Computed values

We ran rev-vdW-DF2 on the reaction Hf(MeCp)* → Hf(cyclo[C(CH2)CHCHCHCH])* + H* on Si-terminated HfSi(210) (axes b < c < a) (remark: the barrier may be too low, as DFT didn't follow the whole path) and found that its length of the breaking C-H bond in the transition state is 1.64 Å, its abs(ν_imag) at the TS, rigid slab is 860 cm-1, its Bader charge on the adsorbate in the transition state (net) is 0.27 e and its ZPE(TS) − ZPE(reactant state) is -0.16 eV.

When Ag on In's site in InAlP2 [P-4m2] is calculated with hybrid DFT (HSE06), the 300 K emission peak width (FWHM) for capture of a CBM electron by the -1 charge state is 0.24 eV.

We ran RPBE on r²SCAN+rVV10 geometries on a shorted capacitor of polar (Pca21) Hf0.5Zr0.5O2 (001) between RuAl(110) electrodes (8 cation planes thick, ordered alloy, CsCl-type RuAl strained to fit the film, abrupt single-domain model, polarization counted from cubic fluorite, with 1 O removed for each outermost cation at its top interface, polarized away from the top interface) (remark: not checked against measurements; includes any change in the interface's reconstruction) and found that its uncorrected energy cost of removing oxygen from the stoichiometric interface, with O2 at 0 K as reference is 3.04 eV per O removed.

When a vacancy of Se next to a vacancy of Se in zinc-blende ZnSe [F-43m] (in its lowest form at each charge) is calculated with hybrid DFT (HSE06) (remark: not checked against measurements), the change in defect formation energy at +1.5% volumetric strain under hydrostatic deformation, charge state 0 is 93 meV, the E_f(ε) − E_f(0) for charge state q = 0, biaxial strain ε = -2% in the (001) plane, most favorable orientation is -242 meV, the E_f(ε) − E_f(0) for charge state q = 0, biaxial strain ε = +2% in the (001) plane, most favorable orientation is 40 meV, the formation energy at -1% strain under [110] uniaxial stress relative to the unstrained crystal, charge state 0, energetically most favourable orientation is -81 meV and the formation energy at +1% strain under [110] uniaxial stress relative to the unstrained crystal, charge state 0, energetically most favourable orientation is 5 meV.

We ran r²SCAN with half a core hole on an O atom (neighbours Ga at 1.81 Å (which has 4 O), Ga at 1.83 Å (4 O), Zn at 2.27 Å (5 O)) in amorphous Ga-Zn-O with Ga:Zn = 5:1 (non-defective cell, melt-quench realization 7, spectrum broadened by 1 eV, photon energies calibrated using the experimental ZnO peak) (remark: such values missed their lab check; a learned potential made the glass) and found that its onset energy of the oxygen K-edge NEXAFS spectrum at the 0.25 Mb level is 532.27 eV, its O K-edge XAS centroid (528–548 eV) is 538.75 eV, its E_peak (O K-edge XAS, peak 1 of 2) is 536.5 eV and its O K-edge absorption peak energy (2nd of 2 peaks) is 538.0 eV.

We ran optB88-vdW//rev-vdW-DF2 on Ru(CO)5* on CO-precovered Ru(0001), 3.8 CO nm⁻² (supercell area of 1.59 nm²) (remark: the same calculation in rev-vdW-DF2 missed its lab check on clean surfaces; a ligand is bound by another atom than usual; it may split as it lands) and found that its chemisorption or physisorption energy (negative if bound) is -3.95 eV.

We ran DFT (r2SCAN) on an H atom (neighbours Ga at 1.59 Å (which has 3 O), Zn at 1.88 Å (3 O); nearest O at 2.64 and 2.76 Å) at an O vacancy with one H 3.5 Å away (charge 0; as H on metal; the missing O was bonded to 1 In, 1 Ga and 2 Zn; the metals nearest to the vacant site are Zn at 1.6 Å, Ga at 2.1 Å, Zn at 2.2 Å, Zn at 2.2 Å and Zn at 3.6 Å) in InGaZnO4 (amorphous) (remark: not checked against measurements; a learned potential made the glass; this form is never the stable one in HSE06) and found that its A_iso(¹H) is 4.8 MHz, its ¹H hyperfine interaction along the principal axis of weakest coupling is 3.3 MHz, its principal ¹H hyperfine coupling constant of intermediate magnitude is 3.7 MHz and its principal ¹H hyperfine coupling constant of greatest magnitude is 7.3 MHz.

When the point defect Rh_Hf in HfZrO4 (hafnium zirconate) [#7] (spin state with total moment 1 μB for defect charge 0 and 0 μB for defect charge -1) is calculated with DD-r²SCAN (remark: such values missed their lab check), the Eem^vert (e⁻ capture, initial q = 0) is 3.13 eV and the vertical optical transition energy for electron ionization at q = -1 is 4.98 eV.

We ran PBEsol on HSE06 geometries on the Y_Ti-N_O complex in anatase titania [#141] (charge +1, spin 1/2, about Cs symmetry, nucleus: N with 1 O at 1.34 Å, 2 Ti at 1.98 to 2.13 Å and 1 Y at 2.42 Å, part of the defect and with the most spin) (remark: the sign means little, as η is near 1) and found that its e²Qq/h (¹⁴N) is -4.29 MHz.

When a suspended (01-12)-oriented film, 1.06 nm in thickness, of Al3Pt2 [#164] (thickness of 15 atomic planes) is calculated with PBEsol on rescaled r²SCAN geometries, the g(EF), electronic density of states per atom at the Fermi level is 0.272 states/(eV atom).

We ran r²SCAN+rVV10 on the reaction Si-H + NH3 → Si-NH2 + H2 of one molecule with one Si-H bond in amorphous Si:H at 10 at.% H concentration (cell composition H12Si108) (at one 1.5 Å bond picked for a low transition state, with the attacked Si bonded to H at 1.50, Si at 2.35, Si at 2.36 and Si at 2.38 Å, and the leaving H to 1 Si, at the transition state) (remark: a learned potential made the glass; other bonds change too; the highest of 2 saddles) and found that its d(Si–H) between the attacked and leaving atoms is 2.64 Å, its distance between the attacked Si and the N of the molecule is 1.90 Å, its d(N_molecule–H_transferred) is 1.04 Å and its internuclear distance r between the leaving and transferred H atoms is 1.60 Å.

We ran r²SCAN ΔSCF on r²SCAN+rVV10 geometries on a C atom (in C4H10AlO; bonded to 3 H and Al) of the adsorbed product of the step O-H* + AlMe2(OiPr) → O-AlMe(OiPr)* + CH4 on (0001) face of wurtzite-structure ZnO after hydroxylation, carrying 5.6 OH bridges per nm² (surface coverage 0.92 nm⁻²) (remark: not checked against measurements; the slab has an unscreened polarization field; the product may have lower forms) and found that its C 1s photoelectron binding-energy shift ΔEb, taking C bonded to 3 H and Al in gaseous Me2Al(O-i-Pr) as zero is -2.90 eV, its initial-state part of the C 1s shift (relative to C bonded to 3 H and Al in gaseous AlMe2(OiPr)) is -1.91 eV and its relaxation (final-state) contribution to the C 1s core-level shift relative to C bonded to 3 H and Al in gaseous (CH3)2AlOCH(CH3)2 is -0.99 eV.